Calculated properties

Crystal & Symmetry & System & Method & Remark & Formation energy [eV] \\
\hline
RhPdZnGa & P4mm & neutral Rh-on-Pd antisite, 32-atom cell, from the pure elements & HSE & doubtful: it includes the strain energy of another functional's geometry & -0.25 \\
Ta2WCo9 & P4/mmm & neutral W vacancy, 48-atom cell, from the pure elements & GAM & doubtful: it includes the strain energy of another functional's geometry & 4.02 \\
Hf5MnSb2 & C2/c & neutral Mn-on-Sb antisite, 32-atom cell, from the pure elements & r²SCAN & doubtful & 1.76 \\
Al4AsGa4N7 & Cm & neutral gallium monovacancy (site 1 of 4), 32-site supercell, all Δμ = 0 relative to the elemental phases & r²SCAN & doubtful: a missing or small moment may come from starting with too little spin, or none & 0.32 \\
Pb2S2SeSn & Pm & neutral lead monovacancy (site 3 of 4), 24-site supercell, all Δμ = 0 relative to the elemental phases & r²SCAN+rVV10 & - & 1.77 \\
Hf-Ir-Zn compound Hf4IrZn3 & Pmmm & neutral zinc-on-hafnium antisite defect (next to 8 Zn), 32-site supercell, all Δμ = 0 relative to the elemental phases & MS-B86bl & doubtful: it includes the strain energy of another functional's geometry & 0.55 \\
Y-Ir-Ga compound Y4Ir4Ga & C2/m & neutral yttrium monovacancy (6-fold site), 27-site supercell, all Δμ = 0 relative to the elemental phases & SevenNet-l3i5 (machine-learned potential) & - & 3.31 \\
CsIO6Ti & P312 & neutral argon in an interstitial position, 27-site supercell, all Δμ = 0 relative to the elemental phases & GGA-PBEsol & - & 0.78 \\
Ag9Cu & Pmmm & neutral B interstitial, 40-atom cell, Cu-rich & r²SCAN & - & 1.63 \\
Cd5S8Se2Zn5 & Cm & neutral zinc monovacancy (site 5 of 5), 40-site supercell, all Δμ = 0 relative to the elemental phases & r²SCAN+rVV10 & doubtful: it includes the strain energy of another functional's geometry & 4.50 \\
La-Sc-Zn compound La2ScZn & P4mm & neutral zinc monovacancy, 32-site supercell, all Δμ = 0 relative to the elemental phases & GGA-PBEsol & - & 1.43 \\
Hf5TiN6 (hafnium titanium nitride) & R32 & neutral boron in an interstitial position, 48-site supercell, all Δμ = 0 relative to the elemental phases & GGA-PBEsol & - & 4.44 \\